r2SCAN+rVV10 gives a (100) slab in vacuum with 8 cation layers cleaved from bulk α-PbO2-type TiO2 (space group Pbcn) (pristine surface, indexed using lattice parameters 4.5, 5.5 and 4.9 Å) (remark: not checked against measurements; these methods wrongly put other TiO2 phases below rutile) a relative energy with respect to the bulk rutile phase (P42/mnm) of 334.8 meV per cation and an energy of the parent bulk crystal relative to bulk rutile (P42/mnm) of -26.6 meV per cation.